First-principles data

r²SCAN gives Ni(Al) in beta-TiAl2O5 (with 8.33% nickel) (remark: doubtful: the run may have ended in a false, metastable or unconverged electronic or spin state) a lattice constant a of 3.596 Å, a lattice constant b of 9.384 Å, a lattice constant c of 9.690 Å, a mean distance from the doped site to its 6 nearest neighbours of 1.995 Å and a change in volume per atom of 0.718 %.
r²SCAN predicts that Nb(Hf) (site 1 of 3) in Zn4RuHf5 (P4/mmm, No. 123) (1 of 20 replaced) has a lattice constant a of 3.255 Å, a lattice constant c of 16.43 Å, a mean distance from the doped site to its 8 nearest neighbours of 2.816 Å and a change in volume per atom of -0.467 %.
PBEsol gives CuPt3Fe2 (P4/mmm, No. 123) a lattice constant a of 2.709 Å, a lattice constant c of 10.91 Å, a density of 15.77 g/cm³, a mean distance to the nearest neighbour of 2.630 Å and a mean distance from Pt to its 12 nearest neighbours of 2.664 Å.
r²SCAN gives Sn4AgRu (Fmmm, No. 69) a lattice constant a of 9.462 Å, a lattice constant b of 9.462 Å and a lattice constant c of 11.47 Å.
r²SCAN predicts that Ga(Zn) (site 2 of 3) in Zn5SeTe4 (I-4m2, No. 119) (1 of 15 replaced) has a lattice constant a of 4.284 Å, a lattice constant c of 30.22 Å, a mean distance from the doped site to its 4 nearest neighbours of 2.757 Å and a change in volume per atom of 1.419 %.
r²SCAN predicts that Ca(Y) (next to 1 Ni and 6 Pt) in NiPt2Y3 (P21/m, No. 11) (1 of 12 replaced) has a lattice constant a of 5.583 Å, a lattice constant b of 4.302 Å, a lattice constant c of 10.86 Å, a mean distance from the doped site to its 7 nearest neighbours of 3.002 Å and a change in volume per atom of 0.367 %.
r²SCAN gives Ge substituting for Bi in La3Sn4Bi (I4/mcm) (1 in 4) a lattice constant a of 8.761 Å, a lattice constant c of 12.54 Å, a mean distance from the doped site to its 6 nearest neighbours of 3.098 Å and a change in volume per atom of -1.382 %.
r²SCAN predicts that Cu4Pt3Fe (P-1, No. 2) has a lattice constant a of 2.710 Å, a lattice constant b of 4.598 Å, a lattice constant c of 8.669 Å, a density of 13.99 g/cm³, a mean distance to the nearest neighbour of 2.614 Å and a mean distance from Fe to its 12 nearest neighbours of 2.643 Å.
r²SCAN predicts that Ga substituting for Ti in Ti2C (I41/amd) (1 in 16) has a lattice constant a of 6.088 Å, a lattice constant c of 8.592 Å, a mean distance from the doped site to its 3 nearest neighbours of 2.217 Å and a change in volume per atom of -0.892 %.
PBEsol predicts that Mn(Ti) in CoTi (Pm-3m, No. 221) (1 of 16 replaced) has a lattice constant a of 2.934 Å, a mean distance from the doped site to its 8 nearest neighbours of 2.548 Å and a change in volume per atom of -0.652 %.
HSE06+D3 gives P substituting for O (1-fold site) in SeO2 (P212121) (1 in 16) a lattice constant a of 4.317 Å, a lattice constant b of 5.315 Å, a lattice constant c of 8.441 Å, a mean distance from the doped site to its nearest neighbour of 2.287 Å and a change in volume per atom of 6.516 %.
r²SCAN predicts that In2Al (C2/c) has a lattice constant a of 8.914 Å, a lattice constant b of 7.035 Å, a lattice constant c of 5.660 Å, a density of 6.085 g/cm³, a mean distance to the nearest neighbour of 2.935 Å and a β of the conventional cell of 127.9 °.